{"compound": "a-InGaZnO4 (low density, 4.75 g/cc)", "system": "Zn atom (with a share of the trapped electrons; neighbours O at 1.92, 2.09 and 2.09 Å; nearest metal Zn at 2.32 Å; 2.51 Å from the defect) at interstitial H (charge -1; as a hydroxyl; nearest metals Zn at 2.4 Å, Zn at 2.4 Å, Zn at 2.5 Å, Zn at 2.5 Å and Ga at 2.6 Å)", "method": "HSE06 ΔSCF on r²SCAN geometries", "remark": "not checked against measurements; a learned potential made the glass; it may ionize in a larger cell; metals trap two of the electrons, and in HSE06 such forms are almost never as stable as charge +1; without the cell's charged background, about 0.2 eV higher per unit of positive charge", "zinc 2p core-level binding energy minus its mean value in the film without defects [eV]": -0.57}